r²SCAN predicts that skutterudite PrFe4As12 has a bulk modulus of 123 GPa.
r2SCAN+rVV10 gives La4SbP2Se (P2/m, No. 10) a bulk modulus of 72 GPa.